Within r2SCAN meta-GGA, an In atom (bonded to 6 O at 2.10 to 2.30 Å) in non-crystalline In–Ga–Zn oxide with [In]:[Ga]:[Zn] = 1:1:4 (pristine, quenched model 2) (remark: such values missed their lab check, which had only other elements; a learned potential made the glass) is found to have a quadrupole coupling C_Q of ¹¹⁵In of -164 MHz and a field-gradient asymmetry η of 0.42.

Within r2SCAN meta-GGA, an In atom (bonded to 5 O and 1 H; to 6 O without the defect; 1.92 Å from the defect) at an O vacancy holding two H (charge 0; as two H on metals; the missing O was bonded to 4 In; nearest metals In at 2.1 Å, In at 2.3 Å, In at 2.3 Å, In at 2.5 Å and Zn at 3.5 Å) in low-density amorphous structure of InGaZnO4 at 5.53 grams per cubic centimetre (remark: such values missed their lab check, which had only other elements; a learned potential made the glass; the structure isn't a minimum in HSE06) is found to have a quadrupole coupling C_Q of ¹¹⁵In of 143 MHz and a field-gradient asymmetry η of 0.37.

Within r2SCAN meta-GGA, an In atom (with a share of the trapped electrons; neighbours O at 2.07, 2.13 and 2.32 Å; nearest metal In at 2.99 Å; 2.37 Å from the defect) at an O vacancy holding one H (charge -1; as H on metal; the missing O was bonded to 3 In; nearest metals In at 2.1 Å, In at 2.4 Å, In at 2.5 Å, In at 3.2 Å and In at 3.6 Å) in In2O3 with an amorphous structure (remark: such values missed their lab check, which had only other elements; a learned potential made the glass; it may ionize in a larger cell; metals trap two of the electrons, and in HSE06 such forms are almost never as stable as charge +1; includes a lasting rearrangement of the glass) is found to have a quadrupole coupling C_Q of ¹¹⁵In of -376 MHz and a field-gradient asymmetry η of 0.64.

An In atom (bonded to 6 O at 2.08 to 2.46 Å) in non-crystalline In–Ga–Zn oxide with [In]:[Ga]:[Zn] = 10:1:1 (pristine, quenched model 3) was studied in r2SCAN with semicore states (remark: such values missed their lab check, which had only other elements; a learned potential made the glass), where its quadrupole coupling C_Q of ¹¹⁵In equals -304 MHz.

An In atom (bonded to 4 O and 1 H; to 5 O without the defect; 2.03 Å from the defect) at an O vacancy holding one H (charge -1; as H on metal; the missing O was bonded to 4 In; nearest metals Ga at 1.6 Å, In at 2.2 Å, In at 2.3 Å, In at 2.6 Å and In at 3.7 Å) in amorphous In-Ga mixed oxide with a molar In-to-Ga ratio of 3:1 was studied in LAK on r2SCAN geometries (remark: such values missed their lab check, which had only other elements; a learned potential made the glass; it may ionize in a larger cell; metals trap two of the electrons, and in HSE06 such forms are almost never as stable as charge +1), where its quadrupole coupling C_Q of ¹¹⁵In equals 284 MHz.

Within r2SCAN meta-GGA, an In atom (bonded to 6 O; to 5 O without the defect; 2.86 Å from the defect) at interstitial H (charge -1; as a hydroxyl; nearest metals Ga at 2.6 Å, In at 2.7 Å, In at 2.8 Å, In at 2.9 Å and Zn at 2.9 Å) in non-crystalline In–Ga–Zn oxide with [In]:[Ga]:[Zn] = 1:4:1 (remark: such values missed their lab check, which had only other elements; a learned potential made the glass; metals trap two of the electrons, and in HSE06 such forms are almost never as stable as charge +1; includes a lasting rearrangement of the glass) is found to have a quadrupole coupling C_Q of ¹¹⁵In of -203 MHz and a field-gradient asymmetry η of 0.59.

An In atom (bonded to 5 O; 3.99 Å from the defect) at an O vacancy (charge +2; the missing O was bonded to 2 In and 2 Zn; nearest metals Zn at 1.9 Å, In at 2.2 Å, In at 2.3 Å, Zn at 2.5 Å and In at 3.6 Å) in non-crystalline In–Ga–Zn oxide with [In]:[Ga]:[Zn] = 3:1:2 was studied in r2SCAN meta-GGA (remark: such values missed their lab check, which had only other elements; a learned potential made the glass), where its quadrupole coupling C_Q of ¹¹⁵In equals -169 MHz and its field-gradient asymmetry η equals 0.62.

Within r2SCAN meta-GGA, an In atom (bonded to 6 O; 3.50 Å from the defect) at an O vacancy (charge 0; the missing O was bonded to 2 In and 1 Ga; nearest metals Ga at 1.6 Å, In at 1.8 Å, In at 1.9 Å, In at 3.1 Å and Ga at 3.3 Å) in non-crystalline In–Ga–Zn oxide with [In]:[Ga]:[Zn] = 4:2:3 (remark: such values missed their lab check, which had only other elements; a learned potential made the glass) is found to have a quadrupole coupling C_Q of ¹¹⁵In of 108 MHz and a field-gradient asymmetry η of 0.41.

An In atom (bonded to 6 O; 2.95 Å from the defect) at interstitial H (charge +1; as a hydroxyl; nearest metals Ga at 2.4 Å, In at 2.6 Å, In at 2.6 Å, In at 2.9 Å and Ga at 3.2 Å) in amorphous In-Ga-Zn oxide (In:Ga:Zn = 4:1:1) was studied in r2SCAN meta-GGA (remark: such values missed their lab check, which had only other elements; a learned potential made the glass; the sign means little, as η is near 1), where its quadrupole coupling C_Q of ¹¹⁵In equals -123 MHz and its field-gradient asymmetry η equals 0.96.

Within HSE06 on r2SCAN geometries, an In atom (neighbours O at 2.03, 2.11, 2.15, 2.27, 2.44 and 2.52 Å; nearest metal Zn at 3.27 Å; 2.04 Å from the defect) at an O vacancy (charge +2; the missing O was bonded to 3 In and 2 Zn; nearest metals In at 2.0 Å, In at 2.4 Å, Zn at 2.5 Å, Zn at 2.7 Å and In at 2.7 Å) in amorphous In-Zn mixed oxide with a molar In-to-Zn ratio of 1:1 (remark: such values missed their lab check, which had only other elements; a learned potential made the glass) is found to have a quadrupole coupling C_Q of ¹¹⁵In of -358 MHz and a field-gradient asymmetry η of 0.60.

An In atom (bonded to 6 O; 2.68 Å from the defect) at interstitial H (charge +1; as a hydroxyl; nearest metals In at 2.6 Å, Ga at 2.6 Å, In at 2.7 Å, Ga at 2.7 Å and Ga at 3.0 Å) in non-crystalline In–Ga–Zn oxide with [In]:[Ga]:[Zn] = 2:2:1 was studied in r2SCAN meta-GGA (remark: such values missed their lab check, which had only other elements; a learned potential made the glass; the sign means little, as η is near 1), where its quadrupole coupling C_Q of ¹¹⁵In equals -156 MHz and its field-gradient asymmetry η equals 0.93.

An In atom (bonded to 6 O at 2.08 to 2.25 Å) in amorphous In-Ga mixed oxide with a molar In-to-Ga ratio of 2:1 (pristine, quenched model 2) was studied in LAK on r2SCAN geometries (remark: such values missed their lab check, which had only other elements; a learned potential made the glass), where its quadrupole coupling C_Q of ¹¹⁵In equals -160 MHz.

An In atom (bonded to 6 O; 3.88 Å from the defect) at an O vacancy holding one H (charge +1; as H on metal; the missing O was bonded to 1 In, 1 Ga and 1 Zn; nearest metals Zn at 1.8 Å, Ga at 2.0 Å, In at 2.7 Å, Zn at 3.3 Å and Zn at 3.4 Å) in non-crystalline In–Ga–Zn oxide with [In]:[Ga]:[Zn] = 5:1:6 was studied in HSE06 on r2SCAN geometries (remark: such values missed their lab check, which had only other elements; a learned potential made the glass), where its quadrupole coupling C_Q of ¹¹⁵In equals 109 MHz.

Within r2SCAN meta-GGA, an In atom (bonded to 6 O; 3.60 Å from the defect) at interstitial H (charge -1; as H on metal; nearest metals Zn at 1.7 Å, In at 2.0 Å, Zn at 2.7 Å, In at 2.8 Å and In at 3.2 Å) in amorphous In-Zn oxide (In:Zn = 2:1) (remark: such values missed their lab check, which had only other elements; a learned potential made the glass; usually not the lowest form at this charge) is found to have a quadrupole coupling C_Q of ¹¹⁵In of -167 MHz and a field-gradient asymmetry η of 0.84.

Within r2SCAN meta-GGA, an In atom (with a share of the trapped electrons; neighbours O at 2.15, 2.19, 2.20, 2.20 and 2.50 Å; nearest metal In at 2.78 Å; 3.6 Å from the defect) at interstitial H (charge -1; as a hydroxyl; nearest metals Ga at 2.5 Å, In at 2.7 Å, Ga at 2.8 Å, In at 3.1 Å and Ga at 3.3 Å) in amorphous In-Ga mixed oxide with a molar In-to-Ga ratio of 1:1 (remark: such values missed their lab check, which had only other elements; a learned potential made the glass; it may ionize in a larger cell; metals trap two of the electrons, and in HSE06 such forms are almost never as stable as charge +1; includes a lasting rearrangement of the glass) is found to have a quadrupole coupling C_Q of ¹¹⁵In of 221 MHz and a field-gradient asymmetry η of 0.74.

Within HSE06 on r2SCAN geometries, an In atom (bonded to 5 O; to 6 O without the defect; 2.49 Å from the defect) at an O vacancy holding one H (charge +1; as H on metal; the missing O was bonded to 3 In and 1 Zn; nearest metals In at 1.9 Å, In at 2.5 Å, In at 2.5 Å, Zn at 2.6 Å and In at 3.3 Å) in non-crystalline In–Ga–Zn oxide with [In]:[Ga]:[Zn] = 5:1:3 (remark: such values missed their lab check, which had only other elements; a learned potential made the glass; includes a lasting rearrangement of the glass) is found to have a quadrupole coupling C_Q of ¹¹⁵In of 239 MHz.

An In atom (bonded to 6 O; 3.72 Å from the defect) at an O vacancy (charge +2; the missing O was bonded to 2 Ga and 1 Zn; nearest metals Zn at 1.6 Å, Ga at 2.4 Å, Ga at 2.7 Å, Zn at 3.5 Å and Ga at 3.5 Å) in non-crystalline In–Ga–Zn oxide with [In]:[Ga]:[Zn] = 2:3:1 was studied in LAK on r2SCAN geometries (remark: such values missed their lab check, which had only other elements; a learned potential made the glass), where its quadrupole coupling C_Q of ¹¹⁵In equals 173 MHz.

An In atom (bonded to 5 O at 2.09 to 2.17 Å) in amorphous In-Ga mixed oxide with a molar In-to-Ga ratio of 1:2 (pristine, quenched model 2) was studied in LAK on r2SCAN geometries (remark: such values missed their lab check, which had only other elements; a learned potential made the glass), where its quadrupole coupling C_Q of ¹¹⁵In equals 122 MHz.

An In atom (bonded to 5 O; 3.26 Å from the defect) at interstitial H (charge -1; as H on metal; nearest metals Zn at 1.7 Å, Zn at 1.7 Å, Zn at 2.5 Å, Zn at 2.7 Å and Zn at 2.8 Å) in amorphous In-Zn oxide (In:Zn = 1:3) was studied in LAK on r2SCAN geometries (remark: such values missed their lab check, which had only other elements; a learned potential made the glass; usually not the lowest form at this charge), where its quadrupole coupling C_Q of ¹¹⁵In equals -261 MHz.

An In atom (bonded to 5 O; 2.58 Å from the defect) at an O vacancy holding two H (charge +2; as one H on metal and a hydroxyl; the missing O was bonded to 4 In; nearest metals In at 2.0 Å, In at 2.3 Å, In at 2.4 Å, In at 2.7 Å and In at 3.6 Å) in amorphous In-Ga-Zn oxide (In:Ga:Zn = 2:1:1) was studied in LAK on r2SCAN geometries (remark: such values missed their lab check, which had only other elements; a learned potential made the glass), where its quadrupole coupling C_Q of ¹¹⁵In equals 75 MHz.

An In atom (bonded to 6 O; 2.42 Å from the defect) at interstitial H (charge +1; as a hydroxyl; nearest metals Zn at 2.4 Å, In at 2.4 Å, Zn at 2.5 Å, Zn at 2.7 Å and Zn at 2.7 Å) in non-crystalline In–Ga–Zn oxide with [In]:[Ga]:[Zn] = 1:3:2 was studied in LAK on r2SCAN geometries (remark: such values missed their lab check, which had only other elements; a learned potential made the glass), where its quadrupole coupling C_Q of ¹¹⁵In equals 263 MHz.

An In atom (bonded to 5 O; to 6 O without the defect; 2.72 Å from the defect) at an O vacancy holding two H (charge +2; as one H on metal and a hydroxyl; the missing O was bonded to 3 In; nearest metals In at 1.8 Å, In at 2.5 Å, In at 2.7 Å, Zn at 3.3 Å and In at 3.5 Å) in non-crystalline In–Ga–Zn oxide with [In]:[Ga]:[Zn] = 3:1:1 was studied in r2SCAN meta-GGA (remark: such values missed their lab check, which had only other elements; a learned potential made the glass), where its quadrupole coupling C_Q of ¹¹⁵In equals 357 MHz and its field-gradient asymmetry η equals 0.20.